* PrPdSb [P6_3/mmc, no. 194]: r²SCAN nearest-neighbour bond length d(Pd–Sb) 2.65 angstrom, nearest-neighbour bond length d(Pr–Pd) 3.35 angstrom
* LaIrPtGe2 [P4/nmm, no. 129]: r²SCAN nearest-neighbour bond length d(Ir–Ge) 2.51 angstrom, nearest-neighbour bond length d(Pt–Ge) 2.52 angstrom, nearest-neighbour bond length d(La–Pt) 3.27 angstrom